Relaxed structures from a DFT study of these cases:
- a layer of atomic F on the Co/Si-terminated CoSi2(110) surface; 4.9 F atoms/nm²
- subsurface interstitial F under the Co/Si-terminated CoSi2(110) surface
- inward diffusion of F at the Co/Si-terminated CoSi2(110) surface
- outward diffusion of F at the Co/Si-terminated CoSi2(110) surface
- the transition state for diffusion of F into the Co/Si-terminated CoSi2(110) surface

They can include metastable forms, forms that only their symmetry keeps from distorting, and reference structures, such as a clean host or a free molecule. Many lattices were held, and may come from another functional. Learned potentials proposed many of the starting structures, and made any amorphous part.

A slab (24 Co, 4 F and 48 Si atoms), relaxed in rev-vdW-DF2 with the first 24 atoms held:
76
Lattice="9.2596 0 0 -3.0865 8.73 0 0 0 23" pbc="T T F"
Si 0.772 1.091 5.5
Co 3.086 1.091 5.5
Si 5.401 1.091 5.5
Co 0 3.274 5.5
Si 2.315 3.274 5.5
Si 6.945 3.274 5.5
Si -0.772 5.456 5.5
Si 3.858 5.456 5.5
Co 6.173 5.456 5.5
Si 0.772 7.639 5.5
Co 3.086 7.639 5.5
Si 5.402 7.639 5.5
Co 0 0 7.39
Si 2.315 0 7.39
Si 6.945 0 7.39
Si -0.772 2.183 7.39
Si 3.858 2.183 7.39
Co 6.173 2.183 7.39
Si 0.772 4.365 7.39
Co 3.087 4.365 7.39
Si 5.401 4.365 7.39
Si -2.315 6.548 7.39
Co 0 6.548 7.39
Si 2.315 6.548 7.39
Si 0.765 1.075 9.293
Co 3.085 1.095 9.276
Si 5.402 1.096 9.283
Co 0.008 3.258 9.291
Si 2.318 3.278 9.278
Si 6.951 3.276 9.289
Si -0.776 5.436 9.263
Si 3.864 5.472 9.271
Co 6.174 5.455 9.289
Si 0.776 7.648 9.264
Si 5.395 7.635 9.283
Co 3.083 7.651 9.315
Si 3.884 2.223 11.116
Co -0.01 6.537 11.128
Si -0.798 8.716 11.143
Si -0.763 2.177 11.192
Co 6.195 2.184 11.18
Si 0.777 4.357 11.171
Co 3.102 4.397 11.158
Si 5.421 4.378 11.205
Si 2.307 6.546 11.197
Si 6.935 6.534 11.18
Si 3.842 8.71 11.236
Co 6.141 8.705 11.196
Co 3.085 1.139 12.943
Si 5.367 1.073 13.025
Si 2.329 3.279 13.025
Si 0.762 7.703 12.988
Si 0.803 1.106 13.054
Co -0.012 3.269 13.115
Si 6.952 3.263 13.12
Co 6.222 5.447 13.13
Si -0.729 5.483 13.052
Si 3.895 5.477 13.099
Co 3.048 7.615 13.142
Si 5.387 7.622 13.119
Si 0.849 4.502 14.737
Co 6.099 2.074 14.832
Si -2.094 6.683 14.782
Co 0.115 0.021 14.881
Si 7.084 0.031 14.925
Si 3.82 2.208 14.942
Co 3.085 4.373 14.871
Co 0.184 6.668 14.865
Si 2.425 0.087 14.951
Si 8.449 2.135 14.958
Si 5.383 4.301 14.96
Si 2.221 6.257 15.857
F 3.452 7.712 16.269
F -0.562 2.835 16.441
F 5.928 4.739 16.46
F 2.094 6.038 17.466

A slab (24 Co, 4 F and 48 Si atoms), relaxed in rev-vdW-DF2 with the first 24 atoms held:
76
Lattice="9.2596 0 0 -3.0865 8.73 0 0 0 23" pbc="T T F"
Si 0.772 1.091 5.5
Co 3.086 1.091 5.5
Si 5.401 1.091 5.5
Co 0 3.274 5.5
Si 2.315 3.274 5.5
Si 6.945 3.274 5.5
Si -0.772 5.456 5.5
Si 3.858 5.456 5.5
Co 6.173 5.456 5.5
Si 0.772 7.639 5.5
Co 3.086 7.639 5.5
Si 5.402 7.639 5.5
Co 0 0 7.39
Si 2.315 0 7.39
Si 6.945 0 7.39
Si -0.772 2.183 7.39
Si 3.858 2.183 7.39
Co 6.173 2.183 7.39
Si 0.772 4.365 7.39
Co 3.087 4.365 7.39
Si 5.401 4.365 7.39
Si -2.315 6.548 7.39
Co 0 6.548 7.39
Si 2.315 6.548 7.39
Si 5.37 7.603 9.236
Si 0.732 1.107 9.268
Co 3.089 1.108 9.346
Si 5.407 1.091 9.264
Co 0.018 3.298 9.318
Si 2.324 3.291 9.277
Si 6.951 3.274 9.269
Si 3.859 5.442 9.291
Co 6.186 5.449 9.293
Si -0.76 5.478 9.313
Si 0.787 7.615 9.26
Co 3.061 7.624 9.297
Si -0.894 8.579 10.915
Co 6.062 8.689 11.115
Si -0.774 2.207 11.167
Si 3.932 2.222 11.185
Co 6.204 2.173 11.161
Si 0.746 4.382 11.216
Co 3.086 4.351 11.192
Si 5.414 4.363 11.186
Si 2.327 6.528 11.205
Si 6.906 6.507 11.207
Si 3.806 8.68 11.177
Co 0.007 6.603 11.251
F 2.061 0.766 12.577
Si 5.487 0.999 12.984
Si 0.344 1.094 13.112
Si 6.925 3.252 13.136
Si 2.274 3.382 13.062
Co 6.164 5.416 13.143
Si -0.78 5.468 13.108
Si 5.414 7.585 13.077
Co -0.021 3.267 13.186
Si 3.862 5.393 13.177
Si 0.859 7.642 13.177
Co 3.135 7.553 13.154
Co 3.5 1.526 13.846
Co 6.01 2.041 14.845
Si -2.234 6.669 14.844
Co 0.031 0.032 14.948
Si 7.057 0.054 14.887
Co 3.009 4.173 14.937
Co 0.004 6.599 14.93
Si 5.367 4.284 14.996
Si 0.774 4.502 14.95
Si 2.341 6.407 15.014
Si 8.291 2.189 15.11
Si 2.324 0.012 15.196
Si 4.029 2.38 15.85
F 5.917 5.088 16.369
F 2.846 6.934 16.504
F -0.648 2.825 16.601

A slab (24 Co, 4 F and 48 Si atoms), relaxed in rev-vdW-DF2 with the first 24 atoms held:
76
Lattice="9.2596 0 0 -3.0865 8.73 0 0 0 23" pbc="T T F"
Si 0.772 1.091 5.5
Co 3.086 1.091 5.5
Si 5.401 1.091 5.5
Co 0 3.274 5.5
Si 2.315 3.274 5.5
Si 6.945 3.274 5.5
Si -0.772 5.456 5.5
Si 3.858 5.456 5.5
Co 6.173 5.456 5.5
Si 0.772 7.639 5.5
Co 3.086 7.639 5.5
Si 5.402 7.639 5.5
Co 0 0 7.39
Si 2.315 0 7.39
Si 6.945 0 7.39
Si -0.772 2.183 7.39
Si 3.858 2.183 7.39
Co 6.173 2.183 7.39
Si 0.772 4.365 7.39
Co 3.087 4.365 7.39
Si 5.401 4.365 7.39
Si -2.315 6.548 7.39
Co 0 6.548 7.39
Si 2.315 6.548 7.39
Si 0.783 1.071 9.26
Co 3.102 1.085 9.312
Si 5.421 1.122 9.32
Co 0.012 3.27 9.29
Si 2.34 3.277 9.264
Si 6.942 3.272 9.279
Si -0.768 5.463 9.278
Si 3.862 5.482 9.264
Co 6.182 5.453 9.302
Si 0.755 7.616 9.31
Si 5.385 7.635 9.269
Co 3.067 7.658 9.292
Si -0.748 2.124 11.095
Si 0.831 4.363 11.107
Co 3.123 4.415 11.141
Si 3.897 2.208 11.173
Si 5.417 4.409 11.209
Co -0.01 6.477 11.247
Si 6.905 6.524 11.198
Si 2.313 6.594 11.202
Si -0.758 8.697 11.186
Si 3.817 8.72 11.197
Co 6.154 8.698 11.15
Co 6.245 2.224 11.257
Si 2.214 3.288 12.915
Si 0.748 1.089 12.97
Co 3.033 1.155 13.04
Si 5.329 1.114 13.115
Si 3.781 5.496 13.119
Si -0.876 5.671 13.136
Si 5.356 7.696 13.091
Si 6.672 3.312 13.197
Co 6.077 5.517 13.181
Si 0.732 7.698 13.152
Co 3.033 7.683 13.16
F -0.833 3.781 13.27
Co 2.913 4.238 14.792
Si 7.038 0.134 14.852
Co 0.034 0.152 14.893
Co 1.394 2.263 14.854
Si -2.349 6.749 14.886
Si 2.357 0.043 15.039
Co 6.136 2.179 14.988
Si 5.196 4.385 15.005
Co -0.083 6.536 14.986
Si 2.275 6.474 14.99
Si 3.845 2.161 15.065
Si 0.763 4.483 15.34
Si 8.418 2.167 15.659
F 2.918 7.113 16.399
F 5.595 4.938 16.512
F 8.301 2.324 17.286

A slab (24 Co, 4 F and 48 Si atoms), relaxed in rev-vdW-DF2 with the first 24 atoms held:
76
Lattice="9.2596 0 0 -3.0865 8.73 0 0 0 23" pbc="T T F"
Si 0.772 1.091 5.5
Co 3.086 1.091 5.5
Si 5.401 1.091 5.5
Co 0 3.274 5.5
Si 2.315 3.274 5.5
Si 6.945 3.274 5.5
Si -0.772 5.456 5.5
Si 3.858 5.456 5.5
Co 6.173 5.456 5.5
Si 0.772 7.639 5.5
Co 3.086 7.639 5.5
Si 5.402 7.639 5.5
Co 0 0 7.39
Si 2.315 0 7.39
Si 6.945 0 7.39
Si -0.772 2.183 7.39
Si 3.858 2.183 7.39
Co 6.173 2.183 7.39
Si 0.772 4.365 7.39
Co 3.087 4.365 7.39
Si 5.401 4.365 7.39
Si -2.315 6.548 7.39
Co 0 6.548 7.39
Si 2.315 6.548 7.39
Si 0.793 1.096 9.234
Si 2.328 3.268 9.25
Co 3.116 1.078 9.277
Si 5.436 1.129 9.312
Co 0.004 3.28 9.327
Si 6.943 3.287 9.276
Si -0.778 5.471 9.294
Si 3.855 5.471 9.281
Co 6.173 5.462 9.291
Si 0.748 7.594 9.314
Si 5.385 7.638 9.274
Co 3.062 7.658 9.302
Co 9.22 0.048 11.11
Si 3.921 2.235 11.095
Co 3.036 4.408 11.144
Si -0.784 8.661 11.104
Si 6.886 0.012 11.183
Si -0.705 2.208 11.209
Si 0.777 4.322 11.186
Si 5.338 4.433 11.209
Si 2.293 6.609 11.202
Si 6.866 6.587 11.215
Co 6.261 2.265 11.251
Co -0.037 6.459 11.287
Si 0.868 1.041 12.925
Co 3.115 1.081 12.879
Si 2.362 3.19 12.916
Si 5.324 1.139 13.058
F 7.391 4.596 13.148
Si 5.301 7.831 13.063
Si 7.231 2.786 13.237
Si -0.21 5.345 13.249
Si 3.624 5.478 13.167
Co 5.799 5.697 13.195
Si 0.692 7.695 13.157
Co 2.983 7.699 13.183
Co 0.233 3.055 13.761
Si 6.98 0.213 14.844
Co -0.007 0.351 14.817
Co 2.7 4.199 14.801
Si -2.404 6.929 14.816
Si 2.304 0.164 14.948
Co 5.995 2.236 14.923
Si 3.72 2.158 14.959
Si 5.041 4.356 15.019
Si 2.177 6.517 15.007
Co -0.186 6.674 15.001
Si 8.222 2.263 15.542
Si 0.607 4.627 15.453
F 5.187 5.033 16.516
F 2.781 7.059 16.454
F -0.907 2.685 17.12

A slab (24 Co, 4 F and 48 Si atoms), relaxed in rev-vdW-DF2 with the first 24 atoms held:
76
Lattice="9.2596 0 0 -3.0865 8.73 0 0 0 23" pbc="T T F"
Si 0.772 1.091 5.5
Co 3.086 1.091 5.5
Si 5.401 1.091 5.5
Co 0 3.274 5.5
Si 2.315 3.274 5.5
Si 6.945 3.274 5.5
Si -0.772 5.456 5.5
Si 3.858 5.456 5.5
Co 6.173 5.456 5.5
Si 0.772 7.639 5.5
Co 3.086 7.639 5.5
Si 5.402 7.639 5.5
Co 0 0 7.39
Si 2.315 0 7.39
Si 6.945 0 7.39
Si -0.772 2.183 7.39
Si 3.858 2.183 7.39
Co 6.173 2.183 7.39
Si 0.772 4.365 7.39
Co 3.087 4.365 7.39
Si 5.401 4.365 7.39
Si -2.315 6.548 7.39
Co 0 6.548 7.39
Si 2.315 6.548 7.39
Si 3.819 5.485 9.241
Si 0.762 1.089 9.288
Co 3.077 1.104 9.265
Si 5.396 1.065 9.262
Co 0.029 3.276 9.332
Si 2.333 3.297 9.321
Si 6.976 3.257 9.254
Si -0.749 5.452 9.276
Co 6.205 5.476 9.339
Si 0.764 7.639 9.284
Co 3.075 7.629 9.302
Si 5.397 7.641 9.263
Si 5.273 4.343 10.93
Co 6.16 2.086 11.086
Si 3.84 2.167 11.134
Si -0.791 8.686 11.112
Si -0.747 2.159 11.242
Si 0.8 4.326 11.239
Co 0.005 6.515 11.17
Si 2.318 6.566 11.226
Si 3.841 8.707 11.195
Co 6.163 8.694 11.155
Co 3.14 4.419 11.265
Si 6.945 6.533 11.313
F 6.257 3.733 12.339
Co 3.043 1.041 12.949
Si 5.371 7.687 13.035
Si 0.754 1.073 13.093
Si 5.356 1.094 13.094
Si 2.345 3.21 13.072
Si -0.616 5.498 13.081
Si 0.8 7.643 13.106
Co -0.003 3.262 13.237
Si 4.029 5.521 13.186
Co 3.094 7.639 13.171
Si 7.172 3.75 13.937
Co 6.59 6.021 13.976
Si 2.332 0.008 14.871
Si 6.933 0.21 14.881
Co 3.305 4.2 14.875
Si 1.048 4.422 14.92
Co 0.056 6.482 14.939
Co 6.123 8.626 14.89
Si 3.706 1.965 15.034
Co 5.952 2.246 14.991
Si 2.392 6.432 15
Si 8.519 2.043 15.101
Si 5.45 4.662 15.387
Si -1.969 6.96 15.893
F 2.82 6.921 16.521
F -0.424 2.604 16.617
F 5.764 4.782 17

A slab (24 Co, 4 F and 48 Si atoms), relaxed in rev-vdW-DF2 with the first 24 atoms held:
76
Lattice="9.2596 0 0 -3.0865 8.73 0 0 0 23" pbc="T T F"
Si 0.772 1.091 5.5
Co 3.086 1.091 5.5
Si 5.401 1.091 5.5
Co 0 3.274 5.5
Si 2.315 3.274 5.5
Si 6.945 3.274 5.5
Si -0.772 5.456 5.5
Si 3.858 5.456 5.5
Co 6.173 5.456 5.5
Si 0.772 7.639 5.5
Co 3.086 7.639 5.5
Si 5.402 7.639 5.5
Co 0 0 7.39
Si 2.315 0 7.39
Si 6.945 0 7.39
Si -0.772 2.183 7.39
Si 3.858 2.183 7.39
Co 6.173 2.183 7.39
Si 0.772 4.365 7.39
Co 3.087 4.365 7.39
Si 5.401 4.365 7.39
Si -2.315 6.548 7.39
Co 0 6.548 7.39
Si 2.315 6.548 7.39
Si 5.383 1.06 9.245
Si 3.843 5.475 9.244
Si 0.758 1.102 9.265
Co 3.069 1.096 9.266
Si 6.988 3.246 9.27
Co 0.034 3.306 9.322
Si 2.337 3.301 9.314
Si -0.762 5.469 9.283
Co 6.195 5.472 9.339
Si 0.747 7.627 9.288
Co 3.06 7.61 9.327
Si 5.385 7.643 9.269
Si 5.336 4.216 10.913
Co 6.213 2.068 11.135
Si 3.88 2.169 11.116
Si -0.851 8.721 11.106
Co 9.161 0.055 11.163
Si -0.72 2.252 11.204
Si 0.803 4.364 11.24
Co 3.171 4.426 11.237
Co -0.038 6.524 11.201
Si -2.348 6.64 11.229
Si 3.764 8.646 11.24
Si 2.296 6.554 11.254
F 6.287 4.335 12.604
Co 3.034 1.101 12.907
Si 0.729 7.728 12.974
Si 5.241 7.795 13.038
Si 0.775 1.109 13.069
Si 5.328 1.105 13.079
Si 2.402 3.248 13.056
Si 3.945 5.564 13.135
Si 7.148 2.858 13.179
Co 0.064 3.329 13.272
Si -0.576 5.569 13.273
Co 2.948 7.621 13.353
Co 6.381 6.005 13.642
Si 2.383 0.093 14.905
Co 6.03 2.289 14.945
Co 3.5 4.164 14.85
Si 1.195 4.494 14.873
Co 0.545 6.705 14.938
Co 6.215 8.6 14.85
Si 6.981 0.23 14.984
Si 3.794 1.935 15.038
Si -0.643 2.072 15.119
Si 2.797 6.289 15.266
Si -1.681 6.718 15.338
Si 5.704 4.578 15.362
F -0.399 2.685 16.621
F 3.198 6.755 16.79
F 5.938 4.914 16.953
